Ta<sub>4</sub>CO<sub>3</sub> (No. 221) by TM (remark: doubtful: the cell and its end members may not have kept one structure) -> energy of mixing from TaC and TaO in the Fm-3m structure -35.65 meV/atom
Ta<sub>2</sub>CO (No. 123) by SevenNet-0 (machine-learned potential) (remark: doubtful: the cell and its end members may not have kept one structure) -> energy of mixing from TaC and TaO in the Fm-3m structure -75.16 meV/atom
Ta<sub>4</sub>C<sub>3</sub>O (No. 221) by r²SCAN (remark: doubtful: the cell and its end members may not have kept one structure) -> energy of mixing from TaC and TaO in the Fm-3m structure -48.07 meV/atom